Simulation summary

At the r2SCAN+rVV10 level, the rhodium fluoride RhF4 (P21/c, no. 14) shows a one-dimensional rms displacement of Rh atoms at 0 K of 0.034 Å and a one-dimensional rms displacement of F atoms at 0 K of 0.063 Å.